Computed values

Ni10Zn3Si3 (nickel zinc silicide) [No. 38] ((010) plane strained biaxially by +1.5%) was studied in LDA, where its electronic DOS in a window of about ±0.4 eV centered on the Fermi energy equals 0.533 states/eV per atom.